DFT results

Compound, System, Method, Remark, Result
atomic H adsorbed on Co/Si-terminated CoSi(100) precovered with 15.4 Si per nm², 1.17 nm² cell, RPBE//rev-vdW-DF2, "the same calculation in rev-vdW-DF2 missed its lab check on clean surfaces; the surface itself rearranges; the layer rearranges into a higher form than its reference, and a lower one may exist", formation energy (against H2(g)) -0.36 eV; change in adsorption energy from the clean surface (positive if weaker) -0.24 eV
CC(O)CHC(C)O on Rh(211), -, rev-vdW-DF2, this method missed its lab check, "formation energy (against CH4(g), H2O(g) and H2(g)) 5.77 eV"
single N2 molecule in an interstitial position in low-density (5.53 g/cm³) amorphous InGaZnO4, "at a site beside a void where it rests at charge 0 as an N2 molecule, with N bonded to no metal, and N bonded to no metal, Fermi level at the conduction band minimum, against N2 gas", HISS, a learned potential made the glass; not checked against measurements; without dispersion; one site in one model, formation energy (charge 0) 0.16 eV
N on O's site in amorphous In-Ga-Zn oxide (In:Ga:Zn = 2:3:1), "at an O site originally bonded to Ga at 1.86 Å, Ga at 2.06 Å, In at 2.20 Å, In at 2.23 Å, Fermi level at the conduction band minimum, against ½N2 and ½O2", DD-PBE0, "a learned potential made the glass; not checked against measurements, and a related check on crystals missed; a single hole may be bound too weakly; one site in one model", formation energy (charge 0) 4.87 eV
CH2C(O)CHCCH on Al/Ir-terminated IrAl(110), -, rev-vdW-DF2, this method missed its lab check, "formation energy (against CH4(g), H2O(g) and H2(g)) 5.07 eV"
SiOC(CH3)(CHC(CH3)(O))/Cu(111), -, rev-vdW-DF2, "this method missed its lab check; some starts fell apart, so it may be short-lived", "formation energy (against CH4(g), H2O(g), SiH4(g) and H2(g)) 4.76 eV"
Al(iPr-amd)Cl adsorbed on Al-terminated θ-CuAl2(001), "iPr-amd: N,N'-diisopropylacetamidinate", r2SCAN+rVV10//rev-vdW-DF2, the same calculation in rev-vdW-DF2 missed its lab check, "formation energy (against Al(s), CH4(g), NH3(g), HCl(g) and H2(g)) 4.10 eV"
AlH2(N(CH3)3)* on Al-terminated Al3Ta(110), -, r2SCAN+rVV10//rev-vdW-DF2, the same calculation in rev-vdW-DF2 missed its lab check, "formation energy (against Al(s), CH4(g), NH3(g) and H2(g)) 1.40 eV"
Ti(NH)Br on N/Ti-terminated TiN(100), -, optB88-vdW//rev-vdW-DF2, the same calculation in rev-vdW-DF2 missed its lab check, "formation energy (against Ti(s), HBr(g), NH3(g) and H2(g)) -2.77 eV"
V_O near the m-HfO2(001)/a-SiO2 interface, "1.7 Å into the monoclinic HfO2 from interface 2, at a site bonded to 3 Hf, Fermi level at the VBM of monoclinic HfO2, against O2 molecules", HISS, one site in one model; not converged with the cell's size; not checked against measurements, formation energy (charge +2) -2.48 eV
O-site N dopant in amorphous InGaZnO (In/Ga/Zn = 4/1/1), "at an O site originally bonded to Ga at 1.85 Å, Ga at 1.87 Å, In at 2.13 Å, Fermi level at the conduction band minimum, against ½N2 and ½O2", DFT-r2SCAN, "a learned potential made the glass; not checked against measurements, and a related check on crystals missed; a single hole may be bound too weakly; one site in one model", formation energy (charge 0) 4.49 eV
O-site Cl dopant in amorphous InGaZnO (In/Ga/Zn = 2/2/1), "mean over sites, Fermi level at the conduction band minimum, against ½Cl2 and ½O2", DD-PBE0, a learned potential made the glass; not checked against measurements, formation energy (charge +1) 2.40 eV
Ta(NH)I4 adsorbed on the N-terminated (10-11) surface of ε-TaN, -, optB88-vdW//rev-vdW-DF2, the same calculation in rev-vdW-DF2 missed its lab check, "formation energy (against Ta(s), HI(g), NH3(g) and H2(g)) -9.42 eV"
CNH/β-Mo2N(001) (mixed Mo/N termination), -, optB88-vdW//rev-vdW-DF2, the same calculation in rev-vdW-DF2 missed its lab check; the program warned about an electronic state, "formation energy (against CH4(g), NH3(g) and H2(g)) 0.90 eV"
CHCC adsorbed on Ru(0001), -, optB88-vdW//rev-vdW-DF2, the same calculation in rev-vdW-DF2 missed its lab check, formation energy (against CH4(g) and H2(g)) 3.72 eV
"SiCl2I on MnP-type RhSi(011), Si-terminated, in the b < a < c axis setting", -, rev-vdW-DF2, this method missed its lab check, "formation energy (against HCl(g), SiH4(g), HI(g) and H2(g)) -3.79 eV"
Si vacancy near the interface of SiO2 on Si(001) under 1.5% biaxial compression, "2.1 Å into the Si from interface 1, at a site bonded to 4 Si, Fermi level at the VBM of Si, against Si", DFT-HSE06, one site in one model; not converged with the cell's size; not checked against measurements, formation energy (charge +2) 1.90 eV
CH3CH(CH3)NCHCHNC(CH3)CH3 on Al/Co-terminated CoAl(110), -, r2SCAN+rVV10//rev-vdW-DF2, the same calculation in rev-vdW-DF2 missed its lab check; the slab's lower magnetic state isn't used, "formation energy (against CH4(g), NH3(g) and H2(g)) 6.44 eV"
F on O's site in amorphous In-Zn oxide (In:Zn = 5:1), "at an O site originally bonded to Zn at 1.93 Å, In at 2.10 Å, In at 2.14 Å, Fermi level at the conduction band minimum, against ½F2 and ½O2", HSE06 (relaxed in HSE06), "a learned potential made the glass; not checked against measurements; one site in one model; the ion has left its site, so it's more like an interstitial near a neutral vacancy; includes a lasting rearrangement of the glass", formation energy (charge -1) 0.41 eV
CH3CH(CH2)NCHCNCCH2 adsorbed on Ni-terminated δ-Ni2Si(100) (axes b < a < c), -, rev-vdW-DF2, this method missed its lab check, "formation energy (against CH4(g), NH3(g) and H2(g)) 8.34 eV"
"CNH* on TiSi2(131) (C54 phase, Si/Ti termination, cell with a < b < c)", -, rev-vdW-DF2, this method missed its lab check, "formation energy (against CH4(g), NH3(g) and H2(g)) 1.23 eV"
SiF3 adsorbed on Si-terminated tetragonal MoSi2(112), -, optB88-vdW//rev-vdW-DF2, the same calculation in rev-vdW-DF2 missed its lab check, "formation energy (against HF(g), SiH4(g) and H2(g)) -4.82 eV"
Si-terminated HfSi(210) (lattice constants b < c < a) with adsorbed SiH2CH3, -, rev-vdW-DF2, this method missed its lab check, "formation energy (against CH4(g), SiH4(g) and H2(g)) -0.89 eV"
CH3CCH2* on Ni/Si-terminated NiSi(111) with Si* preadsorbed at 13.0 nm⁻², 1.16 nm² cell, RPBE//rev-vdW-DF2, the same calculation in rev-vdW-DF2 missed its lab check on clean surfaces, formation energy (against CH4(g) and H2(g)) 2.67 eV; change in adsorption energy from the clean surface (positive if weaker) 0.30 eV